First-principles data

compound	system	theory	remark	initial-state contribution to the O 1s binding energy shift from the average over O atoms in the defect-free film [eV]	O 1s BE shift (initial state only, same atom, defective minus pristine) [eV]
amorphous In-Ga-O with In:Ga = 1:2	O atom (bonded to 1 In and 2 Ga; 2.34 Å from the defect) at an O vacancy holding one H (charge -1; as H on metal; the missing O was bonded to 2 In and 1 Ga; nearest metals In at 1.6 Å, Ga at 1.8 Å, In at 2.5 Å, Ga at 3.1 Å and Ga at 3.3 Å)	r2SCAN meta-GGA	not checked against measurements; a learned potential made the glass; metals trap two of the electrons, and in HSE06 such forms are almost never as stable as charge +1; without the cell's charged background, about 0.2 eV higher per unit of positive charge; with the core hole its sign may differ	-0.07	-0.40